First-principles data

Compound	Symmetry	Case	Theory	Margin from the conduction edge up to the lowest empty d level by G0W0 from r2SCAN [eV]
CdFe2F6	P42/mnm	start: r²SCAN	spin-polarised G₀W₀@r2SCAN	2.02
NiMn(BO3)2	R-3	start: r²SCAN	spin-polarised G₀W₀@r2SCAN	0.00